Calculated properties

| formula | theory | remark | dissociation energy at 0 K [eV] |
|---|---|---|---|
| the gas-phase dissociation TaCl2Br2⁺ → TaCl2Br + Br⁺ | ωB97M-V//ωB97X-D3(BJ) | not checked against measurements; a ground state's spin is unsure | 8.25 |